According to r²SCAN+rVV10, one N2 molecule in low-density amorphous SiO2 (most favorable site in one cell, center to nearest glass atom 3.29 Å before insertion, shortest contact after insertion 3.29 Å for N–O) (remark: not checked against measurements; the glass is a bond-switching model) has a solution energy (from the free gas, negative if bound) of -0.25 eV and a zero-point correction to the solution energy of 0.02 eV.

According to DFT-r2SCAN, an O atom (bonded to 2 In, 1 Ga and 1 Zn; 3.26 Å from the defect) at interstitial H (charge -1; as a hydroxyl; nearest metals Zn at 2.5 Å, Ga at 2.5 Å, In at 2.8 Å, Zn at 2.8 Å and In at 3.0 Å) in amorphous indium gallium zinc oxide with an atomic ratio of In:Ga:Zn = 2:2:1 (remark: such values missed their lab check; a learned potential made the glass; metals trap two of the electrons, and in HSE06 such forms are almost never as stable as charge +1) has a quadrupole coupling C_Q of ¹⁷O of 3.30 MHz and a field-gradient asymmetry η of 0.84.

At the TASK on r²SCAN geometries level, Te-doped GaN (P63mc, 2.08% of N sites substituted, 9.2×10²⁰ cm⁻³) (non-SOC calculation, ordered array of neutral impurities, host at its undoped r2SCAN lattice constants) (remark: not checked against measurements) shows a number of free electrons per dopant of 1.

At the r²SCAN+rVV10 + harmonic transition-state theory on rescaled r²SCAN geometries and vibrations level, interstitial boron diffusion in tetragonal TiAl3 (titanium trialuminide) [I4/mmm] (direction of maximum diffusivity, lying in (001), in 1 bar B2H6 + 1 bar H2, extrapolated from the dilute limit ignoring compound formation) (remark: not checked against measurements; beyond the dilute limit, so only a formal value) shows a log10 of the permeability in atoms/(m s) (400 °C) of 11.1 and a log10 of the permeability in atoms/(m s) (800 °C) of 17.4.

According to DFT-r2SCAN, an interstitial tungsten atom (W_i) in CuAu-I GaAlAs2 (atomically ordered alloy) has a Bader charge of the W atom (defect charge +3) of 0.66 e, a Bader charge of the W atom (defect charge +2) of 0.42 e, a Bader charge of the W atom (defect charge +1) of 0.25 e and a Bader charge of the W atom (defect charge 0) of 0.01 e.

At the r²SCAN (VASP) level, interstitial Li at the (110) antiphase boundary in cubic GaSb (gallium antimonide) [F-43m] (charge state +1) shows a Bader charge of Li (on the lowest site in the fault) of 0.9 e, a shortest Li-Ga distance (on the lowest site in the fault) of 2.689 Å, a Bader charge of Li (far from the fault) of 0.9 e and a shortest Li-Ga distance (far from the fault) of 2.723 Å.

At the transition-state theory on HSE06-D3(BJ)//r²SCAN+rVV10 level, the reaction SiH4(g) → SiH3* + H* (dissociative adsorption) at two neighbouring rebonded atoms at a step's foot (bare Si and bare Si) on clean stepped Si(001)-2×1 with rebonded SB steps (A = 4.73 nm² per surface cell) (remark: r2SCAN+rVV10 missed its lab check on barriers; the steps were kept buckled, though a level form with spins is lower in some methods) shows a log10 of the rate of crossing the barrier in s⁻¹ (from the gas at 1 Torr, per free site, 800 °C) of 4.6, a log10 of the rate of crossing the barrier in s⁻¹ (from the gas at 1 Torr, per free site, 1000 °C) of 4.4, a log10 of the rate constant of crossing the barrier in s⁻¹ (from the adsorbed state, 400 °C) of 10.6, a log10 of the rate constant of crossing the barrier in s⁻¹ (from the adsorbed state, 600 °C) of 10.8, a log10 of the rate constant of crossing the barrier in s⁻¹ (from the adsorbed state, 800 °C) of 11.0 and a log10 of the rate constant of crossing the barrier in s⁻¹ (from the adsorbed state, 1000 °C) of 11.1.

According to B2GP-PLYP-D3(BJ)//ωB97X-D3(BJ), the Ru⁺ + F⁻ ion-pair channel in gas-phase electron–RuF collisions (remark: not checked against measurements; an atom's spin-orbit lowering may be too small) has a thermochemical threshold energy at 0 K of 8.06 eV.